Computed values

| Formula | Space group | Case | Functional | Result |
|---|---|---|---|---|
| In5N2PAs2 | #160 | biaxially strained by +2.4% in the (0001) plane | PBEsol | density of electronic states g(E) within roughly 0.2 eV on either side of the Fermi level 0.089 states/eV per atom; strain energy per atom 9.996 meV per atom; average in-plane stress (σxx + σyy)/2 (tensile > 0) 2.870 GPa |
| Sn2SiGe3 | #8 | - | r2SCAN-L | density of electronic states g(E) within roughly 0.2 eV on either side of the Fermi level 0.011 states/eV per atom |
| MoSTe | #12 | at the lattice parameters of HfSTe | rev-vdW-DF2 | density of electronic states g(E) within roughly 0.2 eV on either side of the Fermi level 0.986 states/eV per atom; highest spin moment of any atom 0.000 μB |
| AgCu2InS4 | #121 | - | r2SCAN | density of electronic states g(E) within roughly 0.2 eV on either side of the Fermi level 0.690 states/eV per atom |
| ZrVAs | #139 | - | r2SCAN | density of electronic states g(E) within roughly 0.2 eV on either side of the Fermi level 0.585 states/eV per atom |
| SrCa2Au | #99 | - | r2SCAN+SOC | density of electronic states g(E) within roughly 0.2 eV on either side of the Fermi level 0.809 states/eV per atom; mean magnitude of the group velocity on the Fermi surface 3.736 10⁵ m/s |
| GdIr2Ga2 | #139 | ε_[001] = +1%, uniaxial | MS-B86bl | density of electronic states g(E) within roughly 0.2 eV on either side of the Fermi level 0.489 states/eV per atom; near-EF spin polarization -9.66 %; highest spin moment of any atom 6.891 μB; strain energy per atom 0.701 meV per atom; axial stress under uniaxial loading (tensile positive) 0.956 GPa |
| ScIrCoAl | F-43m | - | r2SCAN | density of electronic states g(E) within roughly 0.2 eV on either side of the Fermi level 0.142 states/eV per atom; mean magnitude of the group velocity on the Fermi surface 3.326 10⁵ m/s |